First-principles data

[r2SCAN] MgScPt in Cmcm, #63, -4.5% biaxial strain in the (001) plane: longest Pt–neighbour distance in the first coordination sphere = 3.037 Å, perpendicular strain ε⊥ along the (001) normal = 5.603 %
[r2SCAN] Li2PtO3 in C2/m, +1.5% uniaxial strain along [100]: longest Pt–neighbour distance in the first coordination sphere = 2.036 Å, average lateral strain = -0.436 %
[PBEsol] orthorhombic platinum monosilicide, +1.5% biaxial strain in the (100) plane: longest Pt–neighbour distance in the first coordination sphere = 2.945 Å, perpendicular strain ε⊥ along the (100) normal = -1.365 %
[r2SCAN] Pt4AgTiCu4 in Pmmm, #47: longest Pt–neighbour distance in the first coordination sphere = 2.849 Å
[r2SCAN] Fe2Pd4CuPt in Cmmm, at 4 GPa: longest Pt–neighbour distance in the first coordination sphere = 2.740 Å, ΔV/V = -1.987 %
[r2SCAN] TiIrRhPt in Pmmm, #47, +1.5% uniaxial strain along [100]: longest Pt–neighbour distance in the first coordination sphere = 2.740 Å, average lateral strain = -0.463 %
[r2SCAN] CoPt3 in C2/m, #12, +2.4% biaxial strain in the (001) plane: longest Pt–neighbour distance in the first coordination sphere = 2.850 Å, perpendicular strain ε⊥ along the (001) normal = -2.334 %
[r2SCAN] MoPt2-type WPt2, +3% biaxial strain in the (001) plane: longest Pt–neighbour distance in the first coordination sphere = 2.854 Å, perpendicular strain ε⊥ along the (001) normal = -1.852 %
[r2SCAN] TaVPt6 in Cmmm, #65, +2.4% biaxial strain in the (001) plane: longest Pt–neighbour distance in the first coordination sphere = 2.835 Å, perpendicular strain ε⊥ along the (001) normal = -1.519 %
[r2SCAN] Rb2PtSe2 in Immm, #71, +2.4% biaxial strain in the (100) plane: longest Pt–neighbour distance in the first coordination sphere = 2.498 Å, perpendicular strain ε⊥ along the (100) normal = -0.730 %
[r2SCAN] MoPt3 in Pmmn, #59, +1.6% biaxial strain in the (100) plane: longest Pt–neighbour distance in the first coordination sphere = 2.905 Å, perpendicular strain ε⊥ along the (100) normal = -1.299 %
[r2SCAN] Ta2NiIrPt2Zn2 in C222, +0.8% biaxial strain in the (001) plane: longest Pt–neighbour distance in the first coordination sphere = 2.834 Å, perpendicular strain ε⊥ along the (001) normal = -0.693 %
[r2SCAN] PtBiTe in Pmn2_1, #31, +1.6% uniaxial strain along [001]: longest Pt–neighbour distance in the first coordination sphere = 2.808 Å, average lateral strain = -0.540 %
[r2SCAN] MgMnPt2 in Pmmm, #47, at 3 GPa: longest Pt–neighbour distance in the first coordination sphere = 2.919 Å, ΔV/V = -1.839 %
[r2SCAN] HfTaPt10 in C2/m, #12, -1% biaxial strain in the (001) plane: longest Pt–neighbour distance in the first coordination sphere = 2.931 Å, perpendicular strain ε⊥ along the (001) normal = 1.243 %
[r2SCAN] Nb4Mo3Pt in Pmmm, #47: longest Pt–neighbour distance in the first coordination sphere = 3.260 Å